DFT results

HSE run on Li₅HF₄ in #166, +4.5% biaxial strain parallel to (0001) finished: theoretical band gap = 6.4 eV